At the r2SCAN+rVV10 level, HfTi2Ni3Sn3 (Imm2) (remark: doubtful: it includes the strain energy of another functional's geometry) shows an energy of formation of -0.62 eV per atom.

At the DFT (PBE) level, Fe$_2$VN$_3$ (P3m1, no. 156) (remark: doubtful: it includes the strain energy of another functional's geometry) shows an energy of formation of -0.50 eV per atom.

At the MACE-MPA-0 (machine-learned potential) level, Ta$_2$V$_2$C$_3$N (Fmm2, no. 42) shows an energy of formation of -0.40 eV per atom.

According to PET-MAD-S 1.6+D3(BJ) (machine-learned potential), ordered KCl$_{0.6}$Br$_{0.4}$ (R-3m, no. 166) has an energy of formation of -2.26 eV per atom.

At the DFT (r2SCAN) level, Ge$_{13}$Si (R3m, no. 160) shows an energy of formation of 0.01 eV per atom.

At the DFT (PBE) level, RuCoGeSi (P2$_1$, no. 4) (remark: doubtful: it includes the strain energy of another functional's geometry) shows an energy of formation of -0.37 eV per atom.

At the DFT (PBE) level, Sn$_3$Ge$_4$C (P-43m, no. 215) (remark: doubtful: it includes the strain energy of another functional's geometry) shows an energy of formation of 0.42 eV per atom.

According to DFT (PBEsol), ordered Al$_{0.125}$In$_{0.375}$Ga$_{0.5}$As (R3m, no. 160) has an energy of formation of -0.26 eV per atom.